Calculated properties

compound, symmetry, case, method, result
Pt2Si, I4/mmm, +5.4% shear strain between [110] and [001], optB88-vdW, D(E) averaged from about 0.2 eV below to about 0.2 eV above EF 0.246 states/eV per atom; average band velocity magnitude at EF 10.81 10⁵ m/s; ΔE vs. the undeformed cell 6.595 meV/atom; shear stress component 2.344 GPa
triclinic GaPOS3, "P1, No. 1", -, MACE-MPA-0 (machine-learned potential), VRH shear modulus G 13.68 GPa; VRH Young's modulus 33.46 GPa; ν (Hill average) 0.223; longitudinal wave velocity of the polycrystalline aggregate 3.781 km/s; polycrystalline shear wave velocity 2.257 km/s; Debye temperature derived from elastic moduli 265.6 K